a-InGaO (In:Ga = 3:1), H atom (of a hydroxyl; nearest O at 0.986 and 2.05 Å; its O has Ga at 1.97 Å (which has 4 O), In at 2.34 Å (5 O), In at 2.64 Å (6 O)) at an O vacancy holding two H (charge +2; as one H on metal and a hydroxyl; the missing O was bonded to 2 In and 2 Ga; nearest metals Ga at 1.8 Å, In at 2.4 Å, Ga at 2.4 Å, In at 2.4 Å and Ga at 3.4 Å) | DFT-r2SCAN (remark: such values missed their lab check, which had only other elements; a learned potential made the glass) | ²H quadrupole coupling constant C_Q: 0.237 MHz | EFG asymmetry parameter η: 0.06
gas-phase dissociation VCl3(NEt2) → VCl3 + NEt2 | B2GP-PLYP-D3(BJ)//ωB97X-D3(BJ) (remark: not checked against measurements; spin-contaminated) | bond cleavage energy at 0 K: 2.30 eV
cubic Ni$_{3}$Si (No. 221), neutral vacancy on the Ni sublattice (V$_{Ni}$), rich limits set by the pure elements or spontaneous vacancies, ignoring other compounds | PBEsol on r²SCAN geometries (remark: not checked against measurements) | energy of formation at Ni-rich chemical potentials: 1.70 eV | energy of formation at Si-rich chemical potentials: 1.00 eV
monoclinic HfO$_{2}$ (No. 14), S-for-O substitution next to a Nb-for-Hf substitution (S$_{O}$–Nb$_{Hf}$), charge 0, spin 1/2, on the O site with 3 Hf at a mean 2.08 Å, about C1 symmetry, nucleus: Hf with 7 O at 2.04 to 2.23 Å, 3.49 Å from the atom with the most spin | DFT-HSE06 (remark: hardly checked against measurements for such a metal; the isotropic part lacks core polarization) | isotropic hyperfine coupling constant of ¹⁷⁷Hf: 12.2 MHz | ¹⁷⁷Hf dipolar HFC A$_{dip}$ (A∥ = A$_{iso}$ + 2A_dip): 0.44 MHz
cubic ScAl$_{3}$ (No. 221), Re randomly substituted for Al, 2.9 per 100 lattice sites, or 4% of the Al sites | r²SCAN on PBEsol geometries | DOS at E$_{F}$: 0.35 states/(eV atom)
cubic Mo$_{3}$Si (No. 223), diffusion of interstitial B | r²SCAN+rVV10 on rescaled r²SCAN geometries (remark: not checked against measurements) | migration energy for three-dimensional diffusion excluding zero-point energy: 0.38 eV | activation energy for three-dimensional migration including r2SCAN zero-point energy: 0.34 eV
clean Ir(111), surface Ir atom (bonded to H and 9 Ir; level with the adsorbate-free surface's top heavy atom; one of 4 alike) beside the adsorbed product of the step SiH3* → SiH2* + H* (earlier: SiH4 dissociates at its bond to H), coverage 0.98 per nm² | r²SCAN ΔSCF on r²SCAN+rVV10 geometries (remark: its lab check passed, but had no case like this; one H had left the Si atom beforehand, which the equation doesn't show; the product may have lower forms) | Ir 4f7/2 core-level binding energy (CLBE, Fermi-level reference, aligned to one measured peak): 60.35 eV | Ir 4f7/2 binding energy shift relative to the substrate peak: -0.46 eV | initial-state contribution to the substrate-referenced iridium 4f7/2 binding-energy shift: -0.46 eV | ΔBE_final(Ir 4f7/2) vs. substrate peak: 0.00 eV
a-InZnO (In:Zn = 2:1), O atom (neighbours Zn at 1.95 Å (which has 4 O), In at 2.10 Å (5 O), In at 2.16 Å (6 O), In at 2.28 Å (6 O)), defect-free, quenched sample 3, 1 eV broadening, energy scale calibrated to ZnO's measured peak | r²SCAN with half a core hole (remark: such values missed their lab check; a learned potential made the glass) | photon energy at which the O K-edge absorption cross section first reaches 0.25 Mb: 531.50 eV | spectral centroid E$_{c}$ of the oxygen K-edge absorption in the range 528 to 548 eV: 538.52 eV | O K-edge XANES peak energy (peak 1 of 2): 533.9 eV | O K-edge absorption peak energy (2nd of 2 peaks): 536.6 eV
bare ZrO$_{2}$($\bar{1}$11) (monoclinic), reaction InMe3 → InMe2* + Me* (dissociative adsorption), 1.33 nm² cell | HSE06-D3(BJ)//r²SCAN+rVV10 (remark: the saddle may be that of another motion) | calculated thin-slab band gap including surface states at the transition state: 4.13 eV
silicon dangling bond backed by one germanium, one oxygen and one silicon atom near the interface of HfO$_{2}$/SiO$_{2}$ on Si$_{0.5}$Ge$_{0.5}$(001) strained to the silicon lattice, 0.4 Å into the Si0.5Ge0.5 from interface 4, the lower (001) face of Si0.5Ge0.5 against SiO2, total charge 0, reaction: Si-H + H2O → Si-OH + H2 | r²SCAN+rVV10 (remark: one path at one site in one model; not checked against measurements) | energy barrier from the initial state to the transition state: 2.41 eV
isolated Ti adatom at a close-packed step edge of Ni(100) | r²SCAN+rVV10 | E(step foot) − E(terrace): -0.441 eV
wurtzite AlN (P63mc), Hf on Al's site next to S on N's site, charge +1, spin 1/2, about Cs symmetry | DFT-HSE06 | net unpaired spin on all aluminum atoms combined: 0.21 electrons | net unpaired spin on all hafnium atoms combined: 0.51 electrons | net unpaired spin on all nitrogen atoms combined: 0.20 electrons | net unpaired spin on all sulfur atoms combined: 0.08 electrons
reaction AlH3(N(CH3)3)* → AlH3* + N(CH3)3* on Al-terminated θ-CuAl2(001) precovered with 1.1 hfac per nm², 1.83 nm² cell, hfac: hexafluoroacetylacetonate | r²SCAN+rVV10//rev-vdW-DF2 (remark: the same calculation in rev-vdW-DF2 missed its lab check on clean surfaces' barriers; the saddle has no imaginary mode on a rigid slab) | activation barrier relative to the adsorbed reactant: 1.24 eV | transition-state energy referenced to the vapor-phase reactant: -0.95 eV
the reaction Mo(N(CH3)2)4* → Mo(CH3NCH2)(N(CH3)2)3* + H* on Si-terminated tetragonal MoSi2(112) precovered with 4.8 CH3 per nm², 1.65 nm² cell | harmonic transition-state theory on rev-vdW-DF2 (remark: this method missed its lab check on clean surfaces' barriers; the barrier may be too high, as the path starts above the reactants' lowest state; may be too fast, as any rise to the separated fragments isn't counted) | log10(k$_{f}$/s⁻¹) at 200 °C: -8.5 | log10(k$_{f}$/s⁻¹) at 300 °C: -5.1 | log10(k$_{f}$/s⁻¹) at 400 °C: -2.7 | log10(s$_{r}$) at 300 °C, with s$_{r}$ the reactive sticking coefficient without blocking by the layer: -17.8
a single Ni adatom at an A step (with a square microfacet) of Cu(111) | RPBE (remark: the same calculation in r2SCAN+rVV10 missed its lab check on barriers) | energy barrier for adatom hops across the upper terrace: 0.056 eV | E$_{a}$ for hopping along the step foot: 0.418 eV | step-descent barrier by hopping, from the upper step edge: 0.675 eV | additional step-edge barrier for hopping down, taken as descent saddle energy minus terrace saddle energy: 0.590 eV | step-descent barrier by exchange, from the upper step edge: 0.250 eV | additional step-edge barrier for exchange descent, taken as descent saddle energy minus terrace saddle energy: 0.165 eV
GaAs, As self-interstitial (As$_{i}$), net spin 0 μB at charge +1 and 1 μB at charge 0, in a metastable form at charge +1 | DD-r²SCAN (remark: such barriers missed their lab check, and real ones can be far lower) | Marcus barrier for electron capture in charge state +1: 1.06 eV | classical hole trapping barrier from configuration-coordinate potential energy curves, defect charge 0 before capture: 0.02 eV | non-radiative hole-capture barrier by Marcus theory, starting from charge state 0: 0.02 eV
a Ge vacancy near the interface of SiO2 on Si0.5Ge0.5(001) strained to Si, 6.4 Å into the Si0.5Ge0.5 from interface 1, at a site bonded to 2 Ge + 2 Si | DFT-HSE06 (remark: one site in one model; this method missed its lab check) | isotropic hyperfine coupling constant A$_{iso}$ of the 73Ge nucleus with the most spin density, charge state +1: -155.4 MHz
gaseous Hf(SiH3)(NMe2)3, name: tris(dimethylamido)(silyl)hafnium | binary-encounter-Bethe (BEB) theory on Hartree-Fock orbitals with an ωB97M-V threshold (remark: not checked against measurements) | electron-impact TICS at 70 eV: 31.5 Å² | electron-impact TICS at 100 eV: 30.5 Å² | electron-impact TICS at 200 eV: 24.1 Å² | electron-impact TICS at 500 eV: 14.0 Å² | electron-impact TICS at 1000 eV: 8.49 Å²
gaseous TaF4Cl, name: chlorotetrafluorotantalum | G0W0@ωB97X-D3(BJ)//ωB97X-D3(BJ) (remark: not checked against measurements) | binding energy of occupied level 13, counted from the highest, with levels of like energy grouped: 25.9 eV | binding energy of occupied level 14, counted from the highest, with levels of like energy grouped: 36.5 eV | binding energy of occupied level 15, counted from the highest, with levels of like energy grouped: 37.4 eV
amorphous In$_{2}$O$_{3}$ (a-In$_{2}$O$_{3}$), O atom (bonded to 4 In; 2.58 Å from the defect) at interstitial H (charge -1; as a hydroxyl; nearest metals In at 2.5 Å, In at 2.7 Å, In at 2.9 Å, In at 2.9 Å and In at 3.1 Å) | LAK on r²SCAN geometries (remark: such values missed their lab check; a learned potential made the glass; the structure isn't a minimum in HSE06; it may ionize in a larger cell; metals trap two of the electrons, and in HSE06 such forms are almost never as stable as charge +1) | ¹⁷O quadrupolar coupling constant C_Q: 3.78 MHz
Cl-for-O substitution in amorphous In-Zn oxide with 5 In to every 1 Zn, mean over sites | DD-PBE0 + transition-state theory with r²SCAN prefactors (remark: a learned potential made the glass; not checked against measurements; a lower hop is often missed; one hop doesn't show how mobile it is) | log₁₀ of the minimum-barrier Cl site-to-site hop rate (per s), charge +1, at 100 °C: -13.9 | log₁₀ of the minimum-barrier Cl site-to-site hop rate (per s), charge +1, at 250 °C: -6.1 | log₁₀ of the minimum-barrier Cl site-to-site hop rate (per s), charge +1, at 400 °C: -1.9
SiH$_{3}$CH$_{3}$(a) → CH$_{3}$(a) + SiH$_{3}$(a) on Si-terminated NiSi$_{2}$(111) with 1.7 adsorbed PF$_{3}$ per nm², 1.15 nm² cell | rev-vdW-DF2 (remark: this method missed its lab check on clean surfaces' barriers) | activation barrier relative to the adsorbed reactant: 1.57 eV | transition-state energy referenced to the vapor-phase reactant: 1.24 eV
amorphous In-Ga-Zn oxide (In:Ga:Zn = 3:2:1), O atom (bonded to 2 Ga and 1 Zn; 2.86 Å from the defect) at interstitial H (charge -1; as H on metal; nearest metals Zn at 1.7 Å, In at 1.8 Å, In at 2.6 Å, In at 3.3 Å and Ga at 3.7 Å) | DFT-r2SCAN (remark: such values missed their lab check; a learned potential made the glass; usually not the lowest form at this charge) | ¹⁷O quadrupolar coupling constant C_Q: 4.96 MHz | EFG asymmetry parameter η: 0.60
C dangling bond (backed by three Si, a C adatom over a second-layer C) with added OH near the interface of SiO2 on the polar faces of 4H-SiC, 0.4 Å into the amorphous SiO2 from interface 1, the Si face, (0001), of 4H-SiC against SiO2 | DFT-r2SCAN (remark: one site in one model; a lower structure may be missing; the defect moves or rebonds away from this site; its depth differs with its charge; the same calculation in HSE06 missed its lab check) | Fermi level above the 4H-SiC VBM at which charge states +2 and 0 have equal formation energy: 0.42 eV
amorphous 2:3:1 indium-gallium-zinc oxide, O atom (bonded to 2 Ga and 1 Zn; 3.50 Å from the defect) at interstitial H (charge -1; as a hydroxyl; nearest metals Ga at 2.5 Å, In at 2.7 Å, Ga at 2.9 Å, In at 2.9 Å and Ga at 3.1 Å) | HSE06 on r²SCAN geometries (remark: such values missed their lab check; a learned potential made the glass; metals trap two of the electrons, and in HSE06 such forms are almost never as stable as charge +1) | ¹⁷O quadrupolar coupling constant C_Q: 6.31 MHz
orthorhombic Si$_{2}$N$_{2}$O (No. 36), Co-for-Si substitution (Co$_{Si}$), net spin 5 μB at charge 0 and 4 μB at charge -1 | DFT-HSE06 | trap level E$_{t}$ − E$_{v}$ (0/-): 1.29 eV | trap depth E$_{c}$ − E$_{t}$ (0/-): 5.30 eV
TaCl* dissociation to Ta* + Cl* on Si-precovered (15.7 nm⁻²) Si-terminated TaSi$_{2}$(10$\bar{1}$2), 1.53 nm² cell | r²SCAN+rVV10//rev-vdW-DF2 (remark: the same calculation in rev-vdW-DF2 missed its lab check on clean surfaces' barriers; the surface itself rearranges; the layer rearranges into a lower form than its reference; an adsorbed state may be short-lived; the layer has a lower arrangement that the search missed; the layer rearranges into a higher form than its reference, and a lower one may exist; the layer is metastable; only an estimate, as no saddle converged) | reverse barrier referenced to the products adsorbed separately: 0.25 eV
α-cristobalite SiO$_{2}$(101) with a single-silanol density of 4.9 nm⁻², band of the bend of OH bonded to Si (mixed with the Si-O stretch of OH bonded to Si; 2 modes per cell) at the reacting site after the step O-HfI3* + H2O → O-HfI2(OH)* + HI (earlier: HfI4 binds at O-H and loses I as HI), 1.6 nm² cell | DFT-PBEsol (remark: not checked against measurements; the product may have lower forms; rough, from few k-points) | IR intensity per cell summed over both in-plane directions: 400 km/mol
amorphous Ta$_{2}$O$_{5}$ capacitor with TiN(001) electrodes, Ta atom (bonded to 6 O at 1.81 to 2.24 Å; 3.1 Å into the amorphous Ta2O5 from the electrode's outer plane) in a stack | LAK ΔSCF on r²SCAN geometries (remark: atoms' shifts narrowly missed their lab check; one small model of the interface; a final state screened by an electron from the metal, up to 1 eV under the poorly screened one; the oxide's binding energies are probably too high) | Ta 4f binding-energy shift from gaseous TaF$_{5}$ (Fermi-level reference for the solid, vacuum-level reference for the gas): -9.88 eV
HfSiO4 (I41/amd), Zn on Hf's site, charge -1, spin 1/2, about Cs symmetry, nucleus: Hf with 8 O at 2.08 to 2.30 Å, 2.16 Å from the atom with the most spin | r²SCAN on HSE06 geometries (remark: this charge is never the stable one) | atomic spin population (Voronoi partitioning): -0.010 electrons
V_N–2H complex near the Al$_{2}$O$_{3}$/GaN(0001) interface, 4.1 Å into the GaN from interface 1, the Ga face, (0001), of GaN against Al2O3 | DFT-HSE06 (remark: one site in one model; shallow levels aren't counted) | stable defect charge at E$_{F}$ − E$_{V}$ = 0, with E$_{V}$ that of GaN: 3 e | stable charge q at the GaN conduction-band edge Fermi level position: -1 e
a-HfO$_{2}$ on monolayer WSe$_{2}$, O atom (bonded to 1 H at 0.96 Å and 2 Hf at 2.13 to 2.14 Å; 3.3 Å from the defect's centre; 1.5 Å into the amorphous HfO2 from the interface) at interstitial H (charge +1; 1.7 Å into the amorphous HfO2 from the interface) in a stack | PBEsol ΔSCF on HSE06+D3(BJ) geometries (remark: atoms' shifts narrowly missed their lab check; one small model of the interface; includes a wider rearrangement of the stack) | XPS binding-energy shift of O 1s from the same atom's defect-free value: 0.30 eV | initial-state contribution to the O 1s core-level shift relative to the same atom without the defect: 0.33 eV | core-hole screening contribution to the O 1s shift with respect to the same atom in the absence of the defect: -0.03 eV